Calculated properties

r2SCAN+D3(BJ) gives ZrTiSe$_6$ (space group Pm, no. 6) an average volume per atom of 22.8 Å³ per atom.